Simulation summary

Within r²SCAN+rVV10, atomic F adsorbed on amorphous Al2O3 with 7.2 F per nm² (coverage 0.90 per nm²) (remark: one small patch, and a learned potential made the glass; the surface is metastable, as it has a lower form; a bond of the surface opens) is found to have a shortest bond from adsorbate F to surface Al of 1.76 Å.
Within vdW-DF2, fluorine atom adsorbed on the clean (110) facet of RuAl (surface coverage 1.00 /nm²) is found to have a shortest bond from adsorbate F to surface Al of 1.76 Å.
Within r²SCAN+rVV10, HF adsorption on AlN(0001) with F coverage of three quarters relative to the top Al atoms (adsorbed without dissociation, 1.00/nm²) (remark: partly dissociated, with a bond stretched by over 18%; the slab has an unscreened polarization field; a bond of the surface opens) is found to have a shortest bond from adsorbate F to surface Al of 1.77 Å, a shortest bond from adsorbate H to surface F of 1.14 Å, a shortest hydrogen bond (F-H···F, from the surface's H to the acceptor) of 1.16 Å and a largest change in F-H bond length on adsorption of 0.243 Å.
clean NiAl(110) with adsorbed F2 (coverage 1.08 per nm², reacted: split into 2 × F (on Al), 1 F-F bond opened) was studied in vdW-DF2, where its shortest bond from adsorbate F to surface Al equals 1.89 Å.